Simulation summary

Ba4As3 (I-43d)
functional: r2SCAN+rVV10
cell volume per atom: 34.8 Å³ per atom